First-principles data

Formula	Symmetry	Case	Theory	Theoretical smallest direct gap [eV]
sodium antimonite	C2/c	(001) face, film thickness 10.9 Å	HSE06@PBE	2.713
KTlI2	P4/mmm	(110) face, film thickness 9.2 Å	DFT-PBE	2.574